Nb2 S8 V1 W1 (Pmm2) was studied in rVV10, where its average DOS within approximately ±0.4 eV of the Fermi level equals 0.623 states/eV per atom.